O8PtV2Zn (space group No. 58) by r²SCAN+U => calculated direct gap Eg^dir 2.25 eV
C2SiTh (space group No. 122) by HSE06 => calculated direct gap Eg^dir 0.91 eV, calculated energy gap including spin-orbit interaction 0.86 eV
BeSi2CN2 (space group Cm) by HSE06 => calculated direct gap Eg^dir 3.72 eV, crystal density 3.26 g cm⁻³, E_hull (compound itself excluded from the hull) 49 meV per atom
beta-K2SO4-type dibarium silicate by r2SCAN => calculated direct gap Eg^dir 5.40 eV
Ba3Hf2O7 (space group No. 139) by HSE06 => calculated direct gap Eg^dir 5.29 eV, calculated energy gap including spin-orbit interaction 5.17 eV
vanadium(II) phosphate (space group No. 166) by HSE06 => calculated direct gap Eg^dir 3.81 eV, crystal density 4.27 g cm⁻³, E_hull (compound itself excluded from the hull) 61 meV per atom
As2P9 (space group No. 15) by HSE06 => calculated direct gap Eg^dir 1.93 eV, calculated energy gap including spin-orbit interaction 1.93 eV
AlCrSe4Zn (space group No. 74) by HSE06 => calculated direct gap Eg^dir 1.98 eV, calculated energy gap including spin-orbit interaction 1.73 eV